DFT results

Q: What does Boltzmann equation in r2SCAN+rVV10 give for Sb$_{2}$Se$_{3}$ (P$\bar{3}$m1, no. 164) (temperature: 300)?
A: The mean phonon Γ/ω (r2SCAN+vdW, 300 K) is 13.5 %.

Q: What does Boltzmann equation in r2SCAN+rVV10 give for Zn$_{2}$NI (Pbca, no. 61) (temperature: 300)?
A: The mean phonon Γ/ω (r2SCAN+vdW, 300 K) is 7.0 % and the off-diagonal share of the phonon thermal conductivity at 300 K (r2SCAN including dispersion interactions) is 35 %.

Q: What does Boltzmann equation in r2SCAN+rVV10 give for Cs$_{2}$SiTe$_{3}$ (C2/m, no. 12) (temperature: 300)?
A: The mean phonon Γ/ω (r2SCAN+vdW, 300 K) is 9.0 %.

Task: estimate the Boltzmann equation in r2SCAN+rVV10 result for Ga$_{2}$HgS$_{2}$ (R$\bar{3}$m, no. 166) (temperature: 300).
Answer: mean phonon Γ/ω (r2SCAN+vdW, 300 K) 16.7 %

Task: estimate the Boltzmann equation in r2SCAN+rVV10 result for InCsTe$_{2}$ (C2/c, no. 15) (temperature: 300).
Answer: mean phonon Γ/ω (r2SCAN+vdW, 300 K) 18.6 %

Q: What does Boltzmann equation in r2SCAN+rVV10 give for Bi$_{2}$Cs$_{3}$Sb$_{5}$ (P4$_{1}$, no. 76) (temperature: 300)?
A: The mean phonon Γ/ω (r2SCAN+vdW, 300 K) is 9.1 %.

Q: What does Boltzmann equation in r2SCAN+rVV10 give for P$_{2}$S$_{3}$ (P2$_{1}$/c, no. 14) (temperature: 300)?
A: The mean phonon Γ/ω (r2SCAN+vdW, 300 K) is 1.2 % and the Wigner coherence term as a fraction of the total lattice thermal conductivity at 300 K (r2SCAN, Boltzmann transport) is 8.00 %.

Task: estimate the Boltzmann equation in r2SCAN+rVV10 result for HfGeTe$_{4}$ (Pmn2$_{1}$, no. 31) (temperature: 300).
Answer: mean phonon Γ/ω (r2SCAN+vdW, 300 K) 1.3 % and Wigner coherence term as a fraction of the total lattice thermal conductivity at 300 K (r2SCAN, Boltzmann transport) 3.31 %

Task: estimate the Boltzmann equation in r2SCAN+rVV10 result for Sb$_{4}$Te$_{2}$Se (R$\bar{3}$m, no. 166) (temperature: 300).
Answer: mean phonon Γ/ω (r2SCAN+vdW, 300 K) 2.7 % and Wigner coherence term as a fraction of the total lattice thermal conductivity at 300 K (r2SCAN, Boltzmann transport) 8.76 %